Simulation summary

β-phase Si$_{3}$N$_{4}$(0001) with surface group densities of 6.0 nm⁻² (NH$_{2}$) and 6.0 nm⁻² (NH), reaction N-H* + Si(OEt)4 → N-Si(OEt)3* + EtOH (first ligand exchange), 1.50 nm² supercell by transition-state theory on HSE06-D3(BJ)//r2SCAN+rVV10 (remark: r2SCAN+rVV10 missed its lab check on barriers; a higher saddle may lie on the way) -> log k (base 10, s⁻¹) referenced to the adsorbed state, T = 100 °C -3.1, log k (base 10, s⁻¹) referenced to the adsorbed state, T = 200 °C 0.2, log k (base 10, s⁻¹) referenced to the adsorbed state, T = 300 °C 2.3, log k (base 10, s⁻¹) referenced to the adsorbed state, T = 400 °C 3.8
hydroxylated m-ZrO$_{2}$($\bar{1}$11), bridging OH coverage 4.5 nm⁻², tricarbonyl(trimethylenemethane)ruthenium adsorbed on a full inhibitor layer of butylphosphonic acid (bound by BuPO3H2 + OH* → PC4H10O3* + H2O; 4.5 per nm²), surface cell area 1.33 nm² by ωB97M-V//r2SCAN+rVV10 (remark: not checked against measurements; the reference layer relaxed to a lower form) -> energy of molecular adsorption, with negative values meaning bound -0.70 eV
V_O in an Mo(110)/a-SiO$_{2}$/Mo(110) stack with 1.8 extra O atoms per nm², in amorphous SiO$_{2}$, 8.1 Å from the outermost electrode layer at interface 1, site with 2 Si nearest neighbours, areal density 8.9×10¹³ cm⁻² by r2SCAN (remark: one site in one model) -> stable charge state for E$_{F}$ at the electrode Fermi level 0.00 e, number of electrons transferred from the defect to the electrode (Bader) 0.01, minimum Si–Si separation across the vacancy 2.43 Å
Cu [No. 225], sulfur interstitial defect, energetically preferred site, S with 6 neighboring Cu by r2SCAN -> closest S-Cu contact 2.10 Å, S offset from the nearest ideal Cu position 1.64 Å
Mo(CH$_{3}$NCH$_{2}$)* → Mo* + CH$_{3}$NCH$_{2}$* step on silicon-terminated Mo$_{3}$Si(110) by optB88-vdW//rev-vdW-DF2 (remark: the same calculation in rev-vdW-DF2 missed its lab check) -> activation energy from the adsorbed reactant 1.05 eV
am-HfO$_{2}$ with 6.7 F per nm² of surface, reaction Hf* + 4 F* + 4 HNMe2(g) → Hf vacancy + Hf(NMe2)4(g) + 4 HF(g) at a top Hf atom (originally bonded to 5 F and 1 O), 1.19 nm² supercell by rev-vdW-DF2//r2SCAN+rVV10 (remark: r2SCAN+rVV10 missed its lab check on which materials etch; one patch of a glass that a learned potential made; the surface is metastable, as it has a lower form) -> overall energy of reaction per atom etched 7.97 eV
NiAl(110), terrace coverage 1.1 Cl/nm², etch step *NiCl + *Cl → NiCl2(g) (the Ni is an adatom, and takes Cl from the terrace), 0.92 nm² supercell by r2SCAN+rVV10 (remark: the saddle may be that of another motion) -> zero-point vibrational energy correction to the activation barrier -0.01 eV
fully strained (unrelaxed in-plane) epitaxial Pd layer on Au(111), 2-ML overlayer by r2SCAN+rVV10 -> WF 5.19 eV, d$_{min}$ between first-ML atoms and substrate Au 2.79 Å, QTAIM (Bader) charge per atom of the first layer 0.06 e, size of the outermost atomic layer's Hirshfeld spin moment, per atom 0.38 μ_B, d-band center (ε$_{d}$) of the topmost layer relative to E$_{F}$ -1.61 eV